## C3H6O (P21/c), at 3 GPa
LDA results
calculated energy band gap: 3.21 eV

## Fe$_{7}$Cr$_{6}$ (R-3m), +2% (0001) biaxial strain
PBEsol results
remark: doubtful
magnetic moment per atom: 0.27 Bohr magnetons per atom